First-principles data

With r²SCAN, we obtain for a BaPb₄Se₅(010) slab (Immm) (thickness t = 12.4 Å) a computed band gap of 1.50 eV. Calculations on a (111) film of Mg3Ga (about 12 Å thick, with Y for the outermost Ga) with PBEsol yield a computed band gap of 0.00 eV.